First-principles data

| compound | case | theory | remark | result |
|---|---|---|---|---|
| Ti(HCl)Cp(NH)Cl2 adsorbed on N/Ti-terminated TiN(100) | - | optB88-vdW//rev-vdW-DF2 | the same calculation in rev-vdW-DF2 missed its lab check; a bond is so stretched that an adsorbate may be little more than its pieces; some starts fell apart, so it may be short-lived | E_form (ref. Ti(s), CH4(g), HCl(g), NH3(g), H2(g)) -1.15 eV |
| Rh(chd) adsorbed on Rh(100) | chd: 1,3-cyclohexadiene | optB88-vdW//rev-vdW-DF2 | the same calculation in rev-vdW-DF2 missed its lab check | formation energy, ΔE_form, using solid Rh, CH4 gas and H2 gas as references 4.79 eV |
| atomic H adsorbed on Si-terminated PtSi(011) (axes b < a < c) precovered with 15.8 Si per nm² | 1.58 nm² cell | rev-vdW-DF2 | this method missed its lab check on clean surfaces; the surface itself rearranges; the layer rearranges into a lower form than its reference; an adsorbed state may be short-lived; the search may have missed a lower arrangement of the layer | formation energy E_f with respect to gaseous H2 -0.64 eV; ΔE_ads relative to the clean surface (positive = weaker adsorption) 0.01 eV |
| CH3CH2CHC adsorbed on Al/Cu-terminated η2-CuAl(001) (axes b < c < a) | - | optB88-vdW//rev-vdW-DF2 | the same calculation in rev-vdW-DF2 missed its lab check | formation energy relative to CH4(g) and H2(g) 3.86 eV |
| interstitial O near the interface of Al2O3 on Si(001) | 0.5 Å into the amorphous Al2O3 from interface 2, the lower (001) face of Si against Al2O3, bonded to 2 Si at charge 0, bonded to 3 Al at charge -2, Fermi level at the VBM of Si, against O2 molecules | HISS | one site in one model; not converged with the cell's size; not checked against measurements | formation energy, charge state 0 -2.32 eV |
| SiH3SiHSiH3(ads) on NbSi2(10-12) with Si termination and a precoverage of 13.7 Si/nm² | 1.53 nm² of surface per periodic cell | optB88-vdW//rev-vdW-DF2 | the same calculation in rev-vdW-DF2 missed its lab check on clean surfaces; the layer has a lower arrangement that the search missed | formation energy relative to SiH4(g) and H2(g) -1.04 eV |
| interstitial H near the interface of Si3N4 on the polar faces of GaN | 3.7 Å into the GaN from interface 1, the Ga face, (0001), of GaN against Si3N4, bonded to 1 N at charge +1, bonded to 2 Ga at charge -1, Fermi level at the VBM of GaN, against H2 molecules | HISS | one site in one model; its depth differs with its charge; not checked against measurements | formation energy, charge state -1 5.43 eV |
| SiH3SiH2 adsorbed on Ru/Si-terminated CsCl-type RuSi(110) precovered with 6.2 CO per nm² | 0.97 nm² of surface per periodic cell | optB88-vdW//rev-vdW-DF2 | the same calculation in rev-vdW-DF2 missed its lab check on clean surfaces | formation energy relative to SiH4(g) and H2(g) -1.03 eV |
| Ga-on-As defect near the interface of Al2O3 on an As-terminated GaAs(001) substrate | 6.5 Å into the GaAs from interface 2, the lower As-terminated (001) face of GaAs against Al2O3, at a site bonded to 4 Ga, Fermi level at the VBM of GaAs, against α-Ga and grey As | HISS | one site in one model; a hybrid's energy for a metal is a doubtful reference; not checked against measurements | formation energy, charge state -1 3.27 eV; formation energy, charge state -2 4.23 eV |
| Co(CH3C(O)CC(CH3)O)(acac)2 adsorbed on Co/Si-terminated CoSi2(110) | acac: acetylacetonate | optB88-vdW//rev-vdW-DF2 | the same calculation in rev-vdW-DF2 missed its lab check; some starts fell apart, so it may be short-lived | formation energy ΔE_f with respect to solid cobalt and gaseous CH4, H2O and H2 12.53 eV |
| CH2CH2OH adsorbed on Ir(111) already carrying 7.8 Cl adatoms per square nanometre | 1.03 nm² of surface per periodic cell | r2SCAN+rVV10//rev-vdW-DF2 | the same calculation in rev-vdW-DF2 missed its lab check on clean surfaces; the layer rearranges into a higher form than its reference, and a lower one may exist; the search may have missed a lower arrangement of the layer | formation energy referenced to gas-phase CH4, H2O and H2 2.13 eV; ΔE_ads relative to the clean surface (positive = weaker adsorption) 1.02 eV |
| In-on-Si substitutional defect near the amorphous SiO2/amorphous InGaZnO4 heterointerface | 0.3 Å into the amorphous SiO2 from interface 2, at a site bonded to 4 O, Fermi level at the VBM of amorphous InGaZnO4, against tetragonal In and Si | HSE06 hybrid DFT | one site in one model; a hybrid's energy for a metal is a doubtful reference; not checked against measurements | formation energy, charge state +1 6.00 eV; formation energy, charge state 0 6.45 eV; formation energy, charge state -1 7.29 eV |
| extra O atom at an interstitial site near the amorphous HfO2/amorphous In3GaZn2O8 interface | 0.5 Å into the amorphous In3GaZn2O8 from interface 2, bonded to 1 Hf + 1 O + 2 Zn at charge 0, bonded to 2 Hf + 1 Zn at charge -2, Fermi level at the VBM of amorphous In3GaZn2O8, against O2 molecules | r2SCAN meta-GGA | one site in one model; includes a wider rearrangement of the stack; the defect moves or rebonds away from this site; not checked against measurements | formation energy, charge state -1 2.53 eV; formation energy, charge state -2 2.11 eV |
| Al(N(CH3)2)F adspecies on (10-11)-oriented, aluminum-terminated Ni2Al3 | - | optB88-vdW//rev-vdW-DF2 | the same calculation in rev-vdW-DF2 missed its lab check | E_form (ref. Al(s), CH4(g), NH3(g), HF(g), H2(g)) -1.71 eV |
| extra H atom at an interstitial site near the amorphous Y2O3/amorphous SiO2 interface | within amorphous Y2O3, 3.8 Å off interface 1, attached to 1 O in charge state q = +2, to 3 Y in charge state q = -1, electron chemical potential at the VBM of a-Y2O3, H2 molecules as reference | HISS | one site in one model; includes a wider rearrangement of the stack; a charge may be bound only by the small cell; its depth differs with its charge; not checked against measurements | formation energy, charge state +2 -4.93 eV |
| CH3C(CH)C(CH2)CH3 adsorbed on Al/Ru-terminated RuAl(110) | - | RPBE//rev-vdW-DF2 | the same calculation in rev-vdW-DF2 missed its lab check | formation energy relative to CH4(g) and H2(g) 6.35 eV |